| crystal | symmetry | system | lab value | theory | result |
|---|---|---|---|---|---|
| Sc$_{2}$MgSi$_{2}$ | P4/mbm, No. 127 | - | - | r²SCAN | ρ$_{calc}$ 3.04 g/cm^3; energy relative to competing phases -11 meV per atom; cohesive energy 4.53 eV/atom; density of states at the Fermi level 0.31 per eV per atom |
| HoCrO$_{4}$ | I4$_{1}$/amd, No. 141 | - | - | r²SCAN+U | ρ$_{calc}$ 6.00 g/cm^3; energy relative to competing phases -6 meV per atom |
| Pr$_{3}$InC | Pm$\bar{3}$m, No. 221 | - | - | r²SCAN | ρ$_{calc}$ 6.55 g/cm^3; density of states at the Fermi level 0.337 per eV per atom |
| Ca$_{8}$ZnBeFe$_{6}$Si$_{16}$O$_{48}$ | C2, No. 5 | - | - | r²SCAN+U | ρ$_{calc}$ 3.60 g/cm^3; energy relative to competing phases 21 meV per atom |
| Cu$_{64}$O | F$\bar{4}$3m, No. 216 | spin-unpolarized | - | r²SCAN | ρ$_{calc}$ 9.08 g/cm^3; cohesive energy 3.87 eV/atom; density of states at the Fermi level 0.223 per eV per atom |
| HfMoNi$_{6}$ | Pmm2, No. 25 | - | - | r²SCAN | ρ$_{calc}$ 10.77 g/cm^3; energy relative to competing phases 34 meV per atom; cohesive energy 5.23 eV/atom; density of states at the Fermi level 0.80 per eV per atom |
| Ba$_{3}$Si$_{4}$P$_{6}$ | P2$_{1}$/m, No. 11 | - | - | r²SCAN | ρ$_{calc}$ 3.73 g/cm^3; energy relative to competing phases -1 meV per atom; cohesive energy 4.29 eV/atom |
| VO$_{2}$(M1) | - | - | density = 4.65 g/cm³ (specific gravity) | r²SCAN+U | ρ$_{calc}$ 4.66 g/cm^3; energy relative to competing phases -17 meV per atom |
| CsAlSe$_{2}$ | C2/c, No. 15 | - | - | r²SCAN+rVV10 | ρ$_{calc}$ 3.97 g/cm^3; energy relative to competing phases -99 meV per atom; cohesive energy 3.87 eV/atom |
| Sc3Ti5N8 | R-3m | - | - | r²SCAN | ρ$_{calc}$ 5.01 g/cm^3; energy relative to competing phases 8 meV per atom; cohesive energy 6.64 eV/atom; density of states at the Fermi level 0.36 per eV per atom |
| Zn15Be16GeSe32 | I-4 | no spin | - | B3LYP | ρ$_{calc}$ 4.64 g/cm^3 |
| FeBi | P63/mmc | - | - | r²SCAN | ρ$_{calc}$ 10.29 g/cm^3; energy relative to competing phases 368 meV per atom; cohesive energy 3.10 eV/atom; density of states at the Fermi level 0.45 per eV per atom |